1. amorphous InGaZnO4, Nb on In's site, mean over sites, Fermi level at the valence band's top, against bcc Nb and tetragonal In: r²SCAN (remark: the same calculation in HSE06 failed its lab check; a learned potential made the glass; only 1 of 6 sites gave a value) defect formation energy E_f in the 0 charge state -2.53 eV
2. 55.2Al2O3·22.4ZrO2·17.6SiO2·4.8Ta2O5 glass: r2SCAN with HSE06's shift (remark: a learned potential made the glass) calculated band gap energy by the Tauc method 5.499 eV, index of refraction (n) for 633 nm light 1.779
3. 83.7SiO2·7B2O3·5.2Al2O3·4.1Y2O3 glass: r²SCAN (remark: a learned potential made the glass) zero-frequency dielectric constant 4.733
4. Al0.56Hf0.44O1.594N0.084 glass: r2SCAN with HSE06's shift (remark: a learned potential made the glass) calculated band gap energy by the Tauc method 4.933 eV, index of refraction (n) for 633 nm light 1.912
5. amorphous Si81Ca19 oxynitride with 38% N: r2SCAN+rVV10 (remark: a learned potential made the glass; the cells have voids) Cahill-Pohl lower limit to the thermal conductivity at 300 K 1.2 W m-1 K-1, high-temperature minimum thermal conductivity (Cahill model) 1.5 W m-1 K-1, longitudinal speed of sound 6.85 km/s, v_T 3.90 km/s
6. Si11C56O5H28 glass (density 1.690 g/cm³): r2SCAN+rVV10 (remark: a learned potential made the glass; this method failed its lab check; its conductivities tend to be low) 600 K thermal conductivity by the Allen-Feldman (AF) method 0.785 W m-1 K-1
7. 63SiO2·26.5SrO·10.5Al2O3 glass: r2SCAN+rVV10 (remark: a learned potential made the glass) electronic contribution to the dielectric constant 2.45, zero-frequency dielectric constant 6.82
8. 63.9Al2O3·27.9GeO2·8.2SiO2 glass: r²SCAN (remark: a learned potential made the glass) zero-frequency dielectric constant 8.790
9. 50.3PbO·29.9GeO2·12.6Bi2O3·7.2Nb2O5 glass: r2SCAN+rVV10 (remark: a learned potential made the glass; this method failed its lab check; its conductivities tend to be low) Allen-Feldman thermal conductivity at 300 K 0.412 W m-1 K-1, thermal diffusivity at 300 K 0.212 mm²/s
10. Si32N18H50 glass (density 1.859 g/cm³): r2SCAN+rVV10 (remark: a learned potential made the glass) Cahill-Pohl lower limit to the thermal conductivity at 300 K 1.2 W m-1 K-1, high-temperature minimum thermal conductivity (Cahill model) 1.4 W m-1 K-1, longitudinal speed of sound 5.72 km/s, v_T 3.05 km/s
11. 80.2HfO2·10.8Al2O3·9La2O3 glass: r2SCAN+rVV10 (remark: a learned potential made the glass) average Born effective charge of Al 2.96 e, average Born effective charge of Hf 4.84 e, average Born effective charge of La 4.27 e, average Born effective charge of O -2.41 e
12. amorphous Si66Y34 oxynitride with 18% N: a learned potential mass density (ρ) 3.472 g cm⁻³, number density of atoms 74.623 atoms/nm³, average cation coordination number 4.865
13. Ni50W10B40 glass: r²SCAN (remark: a learned potential made the glass) harmonic vibrational heat capacity per unit mass at 100 K 0.178 J/g·K, harmonic vibrational heat capacity per unit mass at 150 K 0.258 J/g·K, harmonic vibrational heat capacity per unit mass at 200 K 0.314 J/g·K, harmonic vibrational heat capacity per unit mass at 250 K 0.354 J/g·K, harmonic vibrational heat capacity per unit mass at 300 K 0.382 J/g·K, harmonic vibrational heat capacity per unit mass at 400 K 0.417 J/g·K
14. 26.9Y2O3·46.2SiO2·20.8B2O3·6.2Al2O3 glass: r2SCAN+rVV10 (remark: a learned potential made the glass) mass density (ρ) 3.65 g cm⁻³
15. 85SiO2·15GeO2 glass: r2SCAN+rVV10 (remark: a learned potential made the glass; the cells have voids) harmonic vibrational heat capacity per unit mass at 500 K 0.884 J/g·K, harmonic vibrational heat capacity per unit mass at 600 K 0.941 J/g·K
16. 56.6SiO2·25.8Al2O3·17.6ZrO2 glass: r2SCAN+rVV10 (remark: a learned potential made the glass) average Born effective charge of Al 2.79 e, average Born effective charge of O -1.80 e, average Born effective charge of Si 3.25 e, average Born effective charge of Zr 4.49 e
17. 33.3In2O3·32HfO2·18.7ZnO·16SnO2 glass: r2SCAN+rVV10 (remark: a learned potential made the glass) mass density (ρ) 7.349 g cm⁻³, modulus of elasticity in tension 104.434 GPa, average cation coordination number 5.615, average nearest-neighbor bond length 2.112 Å, formation energy -2.270 eV atom⁻¹
18. 74.3ZnO·12In2O3·7.8Ga2O3·6SnO2 glass: r2SCAN with HSE06's shift (remark: a learned potential made the glass) index of refraction (n) for 633 nm light 2.072
19. Si19C81 glass (density 2.140 g/cm³): r2SCAN+rVV10 (remark: a learned potential made the glass) pressure in the simulation cell -3.9 GPa
20. amorphous Ge31As22S26Se21: r2SCAN+rVV10 (remark: a learned potential made the glass) harmonic vibrational heat capacity per unit mass at 500 K 0.379 J/g·K, harmonic vibrational heat capacity per unit mass at 600 K 0.382 J/g·K
21. Sr20Ti20O60 glass, N in an interstitial position (N_i), mean across sites: HSE06 (remark: this method missed its lab check; a learned potential made the glass) +1 → 0 charge transition level above the valence band top, atoms fixed in the relaxed structure of charge state +1 4.13 eV, E_c − E_vert(+1→0) 0.71 eV, 0 → +1 charge transition level above the valence band top, atoms fixed in the relaxed structure of charge state 0 0.77 eV, E_c − E_vert(0→+1) 4.04 eV, 0 → -1 charge transition level above the valence band top, atoms fixed in the relaxed structure of charge state 0 4.53 eV, E_c − E_vert(0→-1) 0.31 eV
22. 28.1Ta2O5·43.8ZrO2·15.6Y2O3·12.5Sc2O3 glass: r2SCAN+rVV10 (remark: a learned potential made the glass; this method failed its lab check; its conductivities tend to be low) 100 K thermal conductivity by the Allen-Feldman (AF) method 0.434 W m-1 K-1, 150 K thermal conductivity by the Allen-Feldman (AF) method 0.605 W m-1 K-1, 200 K thermal conductivity by the Allen-Feldman (AF) method 0.729 W m-1 K-1, 250 K thermal conductivity by the Allen-Feldman (AF) method 0.817 W m-1 K-1, 400 K thermal conductivity by the Allen-Feldman (AF) method 0.957 W m-1 K-1, 500 K thermal conductivity by the Allen-Feldman (AF) method 1.00 W m-1 K-1
23. 79HfO2·21TiO2 glass: r2SCAN+rVV10 (remark: a learned potential made the glass; this method failed its lab check; its conductivities tend to be low) Allen-Feldman thermal conductivity at 300 K 0.852 W m-1 K-1, thermal diffusivity at 300 K 0.331 mm²/s
24. Si42.86N57.14 glass, interstitial N (N_i), mean across sites: HSE06 (remark: this method failed its lab check in oxides; a learned potential made the glass) E(+/0) - E_VBM 0.86 eV, donor ionization energy (+/0) 3.35 eV, acceptor ionization energy (0/−) 1.25 eV, E_CBM - E(0/−) 2.96 eV, E(−/2−) - E_VBM 2.85 eV, E_CBM - E(−/2−) 1.36 eV